Computed values

| Crystal | Space group | Case | Method | Remark | Result |
|---|---|---|---|---|---|
| GaAl2N3 | Cmc21 | neutral N vacancy (site 3 of 3), 48-atom cell | PBEsol | - | total spin magnetic moment of the cell 1 Bohr magnetons; maximum spin magnetic moment on a single atom 0.038 Bohr magnetons |
| In3P2As | No. 156 | - | WC | doubtful: the gap is so narrow that the bands may be crossed or inverted | calculated band gap Eg 0.05 eV |
| 2H-tungsten ditelluride | No. 194 | 2D slab, 1 ML | rVV10 | doubtful: it includes the strain energy of another functional's geometry | heat of formation 0.21 eV/atom |
| calcium silver silicide Ca2AgSi | - | film with its surfaces parallel to the (010) planes, ca. 8 Å thick, in the ordered crystal's own setting | LDA | - | calculated band gap Eg 0.00 eV |
| hafnium zinc nitride Hf3ZnN | No. 63 | - | r2SCAN+rVV10 | - | density of states within about 0.4 eV of the Fermi energy 0.538 states/eV per atom |
| potassium rubidium chromium fluoride KRbCrF6 | No. 216 | - | PBE+U | doubtful: it includes the strain energy of another functional's geometry | mixing energy relative to Rb2CrF6 and K2CrF6 in the Fm-3m structure 3.222 meV per atom |
| Zn4Hg4S4TeSe3 | P3m1 | - | MACE-MPA-0 (machine-learned potential) | - | bulk elastic modulus 50 GPa |
| niobium molybdenum telluride NbMoTe4 | No. 187 | neutral tellurium vacancy (V_Te) (next to 3 Nb), 24-atom supercell, elemental reference states | rVV10 | - | E_form 1.78 eV |
| Ta3CN2 | No. 187 | antimony atom occupying a tantalum lattice site (Sb_Ta) (next to 6 N), sublattice concentration 1/12 | vdW-DF-C09 | - | density of states within about 0.4 eV of the Fermi energy 0.368 states/eV per atom |
| ZnSnPAs | R3m | (11-20) surface, 8.3 Å film | PBEsol | doubtful: it includes the strain energy of another functional's geometry | surface formation energy 0.63 J/m2 |
| As2Se3 | C2/m | sheet, 3 layers | PBE+D3(BJ) | - | mean nearest-neighbor separation 2.536 angstrom; vertical distance between the top and bottom atoms 19.02 angstrom; mean interlayer spacing ⟨d⟩ 6.612 angstrom |
| Ca2SiCO6 | R32 | - | r2SCAN | - | maximum zone-centre phonon frequency ω_max of the modelled cell 1390 cm^-1; mixing energy relative to CaCO3 and CaSiO3 in the R-3c structure 28.44 meV per atom |